Simulation summary

tetragonal germania, migration of the Hf(Ge)–V(Ge) pair, path: the lowest for long-range travel along one line, charge -4 by HSE06 (remark: a rival form or path lies close; not checked against measurements) -> lowest principal value of the saddle's elastic dipole less the ground state's orientation average (positive if it expands the crystal) -8.9 eV, middle principal value of the saddle's elastic dipole less the ground state's orientation average (positive if it expands the crystal) -1.3 eV, highest principal value of the saddle's elastic dipole less the ground state's orientation average (positive if it expands the crystal) 25.4 eV
zircon-type ZrSiO4, interstitial manganese (Mn(i)) diffusion, path: the lowest for long-range travel along one line, charge +3 by r2SCAN (remark: the supercell may bias an open shell's anisotropy; not checked against measurements) -> lowest principal value of the saddle's elastic dipole less the ground state's orientation average (positive if it expands the crystal) -2.2 eV, middle principal value of the saddle's elastic dipole less the ground state's orientation average (positive if it expands the crystal) 1.3 eV, highest principal value of the saddle's elastic dipole less the ground state's orientation average (positive if it expands the crystal) 3.2 eV